r2SCAN+rVV10 + harmonic transition-state theory on rescaled rev-vdW-DF2 geometries and vibrations predicts that outward diffusion of N at the Al-terminated Al3Ti(110) surface (the most weakly bound atom of an adsorbed layer of 5.7 N atoms/nm² (4 per cell), with the others left on the surface, from its most stable site up to 2.15 Å deep to that on the surface) (remark: not checked against measurements) has a base-10 logarithm of the rate constant in s⁻¹ at 200 °C of 9.1, a base-10 logarithm of the rate constant in s⁻¹ at 300 °C of 9.8 and a base-10 logarithm of the rate constant in s⁻¹ at 400 °C of 10.3.
rev-vdW-DF2 gives Sc-terminated ScSi(010) with one Si atom replaced by Sc at a depth of 5.4 Å (axis convention c < a < b) (remark: run without spin, though it may be magnetic) a height h of Sc above the top atoms of the bare surface of -5.11 Å, a Sc displacement from the ideal lattice site of 0.28 Å, a shortest Sc–Si distance of 2.62 Å, a distance d(Sc–Sc) to the nearest Sc of 2.80 Å, a net charge on scandium (Bader partitioning) of 0.33 e and a maximal displacement magnitude among host atoms of 0.31 Å.
HSE06 on r2SCAN geometries gives a Zn atom (bonded to 3 O; to 4 O without the defect; 1.63 Å from the defect) at an O vacancy (charge 0; the missing O was bonded to 4 Zn; nearest metals Zn at 1.4 Å, Zn at 1.6 Å, Zn at 1.7 Å, Zn at 2.3 Å and Zn at 3.1 Å) in amorphous oxide of In and Zn in the atomic ratio 1:2 (remark: such values missed their lab check; a learned potential made the glass) a ⁶⁷Zn NMR quadrupolar coupling parameter C_Q of -15.7 MHz.
transition-state theory on RPBE with r2SCAN+rVV10's prefactor predicts that a single Zn adatom at a densely packed step edge of Ag(100) (remark: the same calculation in r2SCAN+rVV10 missed its lab check on barriers; the prefactor is assumed, and may be tenfold off) has a frequency per pathway of exchange descent at the step edge at 25 °C of 1.6e+07 s⁻¹, a frequency per pathway of exchange descent at the step edge at 100 °C of 2e+08 s⁻¹, a frequency per pathway of exchange descent at the step edge at 250 °C of 3.5e+09 s⁻¹ and a frequency per pathway of exchange descent at the step edge at 400 °C of 1.7e+10 s⁻¹.